compound  space group  system  method  result
orthorhombic Ga₃Se₂S  Immm, No. 71  -  r²SCAN  V/N 19.7 A^3/atom
monoclinic Sn₂PtS₆  C2/m, No. 12  -1% isotropic strain within the (001) plane  r²SCAN+D3(BJ)  V/N 21.4 A^3/atom
rhombohedral Y₃Hg₂Al₇  R3̄m, No. 166  -  r²SCAN  formation energy from the elements -0.43 eV/atom
orthorhombic Ta₃O₈  Pmma, No. 51  +1.5% uniaxial deformation along [010], cell otherwise fixed  r²SCAN+SOC  density of states within about 0.4 eV of the Fermi energy 0.428 states/eV per atom
Sc2SbSe  Pmmn  -  r²SCAN+D3(BJ)-ATM  density of states within about 0.2 eV of the Fermi energy 0.432 states/eV per atom
trigonal BaMgAg₂V₂O₈  P3̄, No. 147  uniaxial strain ∥ [0001]: +0.8%  r²SCAN  strain energy per atom 0.163 meV atom⁻¹; uniaxial stress (tension positive) 0.746 GPa
tetragonal TmMn₂Ge₂  I4/mmm, No. 139  -1.5% isotropic strain within the (110) plane  SevenNet-0 (machine-learned potential)  V/N 16.3 A^3/atom
tetragonal AuAlSnSe₄  I4̄, No. 82  -  r²SCAN  formation energy from the elements -0.51 eV/atom